LaLu2AlO6 in R3, rhombohedral was studied in GGA-PBE, where its direction-averaged hole mass mh (harmonic mean) equals 2.518 m_0. Within MACE-MPA-0 (machine-learned potential), NiC in Cmcm is found to have a volume of 8 Å³/atom. Within GGA-PBEsol, Cd2ZnS2Te in Imm2, orthorhombic is found to have an effective mass of electrons of 0.08 m_0. Within GGA-PBE, ordered Hf0.5Ti0.5Ta0.5Nb0.5N2 in P2, monoclinic (periodic 2/2 multilayer) is found to have a formation energy of -1.5 eV/atom. An isolated sheet of WS2 (bilayer, 180° twist, S on top of W) was studied in PBE+D3(BJ), where its lattice constant a equals 3.156 Å, its ⟨dNN⟩ equals 2.409 Å, its height difference Δz between the highest and lowest atoms equals 9.237 Å and its center-to-center interlayer distance equals 6.084 Å. Within PET-OMAD-S (machine-learned potential), ordered Hf0.5Zr0.5TiNbN3 in P3m1, trigonal (periodic 1/1 multilayer) is found to have a polycrystalline shear modulus in the Voigt-Reuss-Hill approximation of 138.4 GPa, a modulus of elasticity (Hill average) of 354.7 GPa, a second-order elastic constant C11 of 437.2 GPa, a second-order elastic constant C12 of 150.5 GPa, a second-order elastic constant C13 of 217.9 GPa and a second-order elastic constant C33 of 390.2 GPa. TaWGeSi3 in Cm, monoclinic was studied in MS2, where its density of states N(E) averaged over approximately EF ± 0.4 eV equals 0.239 states/eV per atom. An isolated sheet of Ti2Te2P was studied in rev-vdW-DF2, where its density of states N(E) averaged over approximately EF ± 0.2 eV equals 0.486 states/eV per atom. TaWC2 in P3m1, trigonal was studied in PET-OMat-S (machine-learned potential), where its formation energy equals 0.2 eV/atom. Within MACE-MPA-0 (machine-learned potential), Mg2CdP2 in P-4m2, tetragonal is found to have a second-order elastic constant C44 of 28.47 GPa and a maximum phonon frequency at Γ (simulation cell) of 268.9 cm-1. An isolated sheet of ordered In0.5Ga0.5S0.5Se0.5 was studied in PBE+D3(BJ), where its lattice constant a equals 3.817 Å, its ⟨dNN⟩ equals 2.508 Å and its height difference Δz between the highest and lowest atoms equals 5.022 Å. Within WC, Mn2AsP in P21/c (2 + 2 superlattice) is found to have a net spin moment of 0.7 μB/atom.